Compound & System & Method & Remark & Result \\
\hline
amorphous indium-zinc oxide (1:2 In:Zn) & O atom (bonded to 2 In and 2 Zn; to 2 In and 3 Zn without the defect; 2.99 Å from the defect) at interstitial H (charge -1; as a hydroxyl; nearest metals Zn at 2.4 Å, Zn at 2.5 Å, In at 2.9 Å, Zn at 3.0 Å and In at 3.1 Å) & r2SCAN & such values missed their lab check; a learned potential made the glass; it may ionize in a larger cell; metals trap two of the electrons, and in HSE06 such forms are almost never as stable as charge +1; includes a lasting rearrangement of the glass & ¹⁷O quadrupole coupling constant (C_Q) 3.08 MHz; asymmetry parameter of the nuclear quadrupole interaction 0.65 \\
amorphous In-Ga-Zn-O (In:Ga:Zn = 3:1:1) & O atom (bonded to 1 In, 1 Ga and 1 Zn at 1.84 to 2.12 Å), defect-free, quenched sample 6 & HSE06 on r²SCAN geometries & such values missed their lab check; a learned potential made the glass & ¹⁷O quadrupole coupling constant (C_Q) 4.74 MHz \\
a-Ga2O3 & O atom (bonded to 3 Ga; 3.20 Å from the defect) at an O vacancy holding one H (charge -1; as H on metal; the missing O was bonded to 3 Ga; nearest metals Ga at 1.7 Å, Ga at 1.9 Å, Ga at 2.1 Å, Ga at 3.1 Å and Ga at 3.3 Å) & LAK on r²SCAN geometries & such values missed their lab check; a learned potential made the glass; metals trap two of the electrons; includes a lasting rearrangement of the glass & ¹⁷O quadrupole coupling constant (C_Q) 4.81 MHz \\
amorphous In-Ga-Zn oxide (In:Ga:Zn = 2:3:1) & O atom (bonded to 3 Ga at 1.82 to 2.02 Å), defect-free, quenched sample 4 & HSE06 on r²SCAN geometries & such values missed their lab check; a learned potential made the glass & ¹⁷O quadrupole coupling constant (C_Q) 4.03 MHz \\
amorphous Ga-Zn oxide (Ga:Zn = 1:1) & O atom (bonded to 1 Ga and 2 Zn at 1.79 to 1.97 Å), defect-free, quenched sample 6 & HSE06 on r²SCAN geometries & such values missed their lab check; a learned potential made the glass & ¹⁷O quadrupole coupling constant (C_Q) 5.96 MHz \\
reduced-density amorphous InGaZnO4 (ρ = 5.24 g cm⁻³) & O atom (bonded to 2 Ga and 1 Zn; to 2 Ga and 2 Zn without the defect; 3.95 Å from the defect) at interstitial H (charge +1; as a hydroxyl; nearest metals Zn at 2.5 Å, Zn at 2.6 Å, Ga at 3.3 Å, Zn at 3.4 Å and In at 3.4 Å) & LAK on r²SCAN geometries & such values missed their lab check; a learned potential made the glass; includes a lasting rearrangement of the glass & ¹⁷O quadrupole coupling constant (C_Q) 4.04 MHz \\
amorphous In-Ga oxide (In:Ga = 1:1) & O atom (bonded to 3 In and 1 Ga at 1.85 to 2.42 Å), defect-free, quenched sample 5 & r2SCAN & such values missed their lab check; a learned potential made the glass & ¹⁷O quadrupole coupling constant (C_Q) -2.18 MHz; asymmetry parameter of the nuclear quadrupole interaction 0.75 \\
amorphous gallium-zinc oxide (1:5 Ga:Zn) & O atom (bonded to 4 Zn; 3.07 Å from the defect) at an O vacancy holding two H (charge 0; as two H on metals; the missing O was bonded to 4 Zn; nearest metals Zn at 1.6 Å, Zn at 2.1 Å, Zn at 2.1 Å, Zn at 2.7 Å and Zn at 3.5 Å) & LAK on r²SCAN geometries & such values missed their lab check; a learned potential made the glass; includes a lasting rearrangement of the glass & ¹⁷O quadrupole coupling constant (C_Q) -1.32 MHz \\
amorphous gallium-zinc oxide (5:1 Ga:Zn) & O atom (bonded to 3 Ga; 2.81 Å from the defect) at an O vacancy (charge +2; the missing O was bonded to 3 Ga; nearest metals Ga at 1.9 Å, Ga at 2.2 Å, Ga at 2.3 Å, Ga at 3.0 Å and Ga at 3.5 Å) & HSE06 on r²SCAN geometries & such values missed their lab check; a learned potential made the glass & ¹⁷O quadrupole coupling constant (C_Q) 4.63 MHz \\
amorphous In-Zn oxide (In:Zn = 5:1) & O atom (bonded to 3 In and 1 Zn; 2.96 Å from the defect) at an O vacancy with one H 2.8 Å away (charge -1; as H on metal; the missing O was bonded to 3 In; the metals nearest to the vacant site are In at 1.5 Å, In at 1.9 Å, In at 2.3 Å, In at 2.8 Å and In at 3.4 Å) & LAK on r²SCAN geometries & such values missed their lab check; a learned potential made the glass; metals trap two of the electrons, and in HSE06 such forms are almost never as stable as charge +1 & ¹⁷O quadrupole coupling constant (C_Q) -2.66 MHz \\
amorphous indium-gallium oxide (1:5 In:Ga) & O atom (bonded to 3 Ga; 3.88 Å from the defect) at interstitial H (charge +1; as a hydroxyl; nearest metals Ga at 2.3 Å, Ga at 2.6 Å, Ga at 2.8 Å, Ga at 2.8 Å and Ga at 2.8 Å) & HSE06 on r²SCAN geometries & such values missed their lab check; a learned potential made the glass & ¹⁷O quadrupole coupling constant (C_Q) 6.16 MHz \\
amorphous indium-gallium oxide (2:1 In:Ga) & O atom (bonded to 1 In and 2 Ga at 1.87 to 2.29 Å), defect-free, quenched sample 8 & HSE06 on r²SCAN geometries & such values missed their lab check; a learned potential made the glass & ¹⁷O quadrupole coupling constant (C_Q) 2.48 MHz \\
amorphous In-Ga-Zn oxide (In:Ga:Zn = 3:2:1) & O atom (bonded to 3 In at 2.06 to 2.14 Å), defect-free, quenched sample 5 & r2SCAN & such values missed their lab check; a learned potential made the glass; the sign means little, as η is near 1 & ¹⁷O quadrupole coupling constant (C_Q) -3.66 MHz; asymmetry parameter of the nuclear quadrupole interaction 0.98 \\
amorphous In-Ga-Zn-O (In:Ga:Zn = 2:1:3) & O atom (bonded to 1 Ga and 2 Zn; 2.86 Å from the defect) at an O vacancy holding one H (charge +1; as H on metal; the missing O was bonded to 2 In and 2 Zn; nearest metals Zn at 2.0 Å, In at 2.1 Å, In at 2.4 Å, Zn at 2.5 Å and Zn at 3.5 Å) & LAK on r²SCAN geometries & such values missed their lab check; a learned potential made the glass & ¹⁷O quadrupole coupling constant (C_Q) 4.24 MHz \\
amorphous In-Ga-Zn-O (In:Ga:Zn = 1:4:1) & O atom (bonded to 2 In, 1 Ga and 1 Zn; to 2 In and 1 Ga without the defect; 3.30 Å from the defect) at an O vacancy holding two H (charge +2; as one H on metal and a hydroxyl; the missing O was bonded to 2 Ga and 1 Zn; nearest metals Ga at 1.9 Å, Ga at 2.2 Å, Zn at 2.6 Å, Ga at 3.0 Å and Ga at 3.6 Å) & HSE06 on r²SCAN geometries & such values missed their lab check; a learned potential made the glass & ¹⁷O quadrupole coupling constant (C_Q) 1.94 MHz \\
amorphous gallium-zinc oxide (2:1 Ga:Zn) & O atom (bonded to 1 Ga and 2 Zn; 3.68 Å from the defect) at interstitial H (charge +1; as a hydroxyl; nearest metals Ga at 2.3 Å, Zn at 2.6 Å, Zn at 2.6 Å, Ga at 3.0 Å and Zn at 3.3 Å) & LAK on r²SCAN geometries & such values missed their lab check; a learned potential made the glass & ¹⁷O quadrupole coupling constant (C_Q) 4.21 MHz \\
amorphous gallium-zinc oxide (1:2 Ga:Zn) & O atom (bonded to 1 Ga and 2 Zn; 3.38 Å from the defect) at an O vacancy (charge +2; the missing O was bonded to 4 Zn; nearest metals Zn at 2.4 Å, Zn at 2.5 Å, Zn at 2.7 Å, Zn at 2.8 Å and Zn at 3.2 Å) & HSE06 on r²SCAN geometries & such values missed their lab check; a learned potential made the glass & ¹⁷O quadrupole coupling constant (C_Q) 5.10 MHz \\
amorphous In-Ga-Zn-O (In:Ga:Zn = 1:3:6) & O atom (bonded to 3 Zn at 1.86 to 1.93 Å), defect-free, quenched sample 8 & r2SCAN & such values missed their lab check; a learned potential made the glass & ¹⁷O quadrupole coupling constant (C_Q) 4.34 MHz; asymmetry parameter of the nuclear quadrupole interaction 0.34 \\
amorphous In-Ga-Zn oxide (In:Ga:Zn = 1:2:1) & O atom (bonded to 1 In, 1 Ga and 1 Zn; 2.54 Å from the defect) at interstitial H (charge -1; as H on metal; nearest metals Zn at 1.6 Å, Ga at 1.9 Å, Ga at 3.0 Å, Ga at 3.1 Å and Ga at 3.2 Å) & HSE06 on r²SCAN geometries & such values missed their lab check; a learned potential made the glass; usually not the lowest form at this charge & ¹⁷O quadrupole coupling constant (C_Q) 5.15 MHz \\
amorphous In-Zn oxide (In:Zn = 1:1) & O atom (bonded to 4 In; 3.23 Å from the defect) at interstitial H (charge -1; as a hydroxyl; nearest metals Zn at 2.5 Å, In at 2.6 Å, In at 2.8 Å, Zn at 2.8 Å and In at 3.5 Å) & r2SCAN & such values missed their lab check; a learned potential made the glass; it may ionize in a larger cell; metals trap two of the electrons, and in HSE06 such forms are almost never as stable as charge +1; includes a lasting rearrangement of the glass & ¹⁷O quadrupole coupling constant (C_Q) 2.92 MHz; asymmetry parameter of the nuclear quadrupole interaction 0.72 \\
amorphous indium-gallium oxide (1:2 In:Ga) & O atom (bonded to 3 Ga at 1.79 to 1.93 Å), defect-free, quenched sample 4 & HSE06 on r²SCAN geometries & such values missed their lab check; a learned potential made the glass; the sign means little, as η is near 1 & ¹⁷O quadrupole coupling constant (C_Q) 4.79 MHz \\
amorphous In-Zn oxide (In:Zn = 2:1) & O atom (bonded to 2 In and 2 Zn; 3.24 Å from the defect) at an O vacancy holding one H (charge -1; as H on metal; the missing O was bonded to 3 In; nearest metals In at 1.8 Å, In at 2.0 Å, In at 3.0 Å, In at 3.5 Å and Zn at 3.5 Å) & HSE06 on r²SCAN geometries & such values missed their lab check; a learned potential made the glass; it may ionize in a larger cell; metals trap two of the electrons, and in HSE06 such forms are almost never as stable as charge +1; includes a lasting rearrangement of the glass & ¹⁷O quadrupole coupling constant (C_Q) 2.40 MHz \\
amorphous In-Ga-Zn-O (In:Ga:Zn = 4:1:1) & O atom (bonded to 4 In; 3.43 Å from the defect) at an O vacancy holding one H (charge -1; as H on metal; the missing O was bonded to 3 In; nearest metals In at 1.4 Å, In at 2.2 Å, In at 2.6 Å, In at 3.6 Å and Ga at 3.8 Å) & LAK on r²SCAN geometries & such values missed their lab check; a learned potential made the glass; metals trap two of the electrons, and in HSE06 such forms are almost never as stable as charge +1; includes a lasting rearrangement of the glass & ¹⁷O quadrupole coupling constant (C_Q) -1.19 MHz \\
a-In2O3 & O atom (bonded to 4 In at 2.15 to 2.32 Å), defect-free, quenched sample 7 & r2SCAN & such values missed their lab check; a learned potential made the glass & ¹⁷O quadrupole coupling constant (C_Q) -1.59 MHz; asymmetry parameter of the nuclear quadrupole interaction 0.51 \\